Calculated properties

Calculations on MoO2Cl2/SiCl4/H2 thermal ALD of MoSi2 on Mo/Si-terminated tetragonal MoSi2(110) (doses: 10 Pa for 2 s then 100 Pa for 10 s then 100 Pa for 10 s, with 5 s purges) with a mean-field microkinetic model on optB88-vdW//rev-vdW-DF2 (worse than guessing on published processes) (remark: this model missed its lab check; no growth of MoSi2, with solid SiO2 favoured; that may be false, as this functional puts deposition too far uphill) yield a net GPC (Mo, 100 °C) of 0.00 atoms/nm², a net GPC (Si, 100 °C) of 0.00 atoms/nm², a net GPC (Mo, 200 °C) of 0.0095 atoms/nm², a net GPC (Si, 200 °C) of -0.018 atoms/nm², a net GPC (Mo, 300 °C) of 0.11 atoms/nm² and a net GPC (Si, 300 °C) of -0.0071 atoms/nm².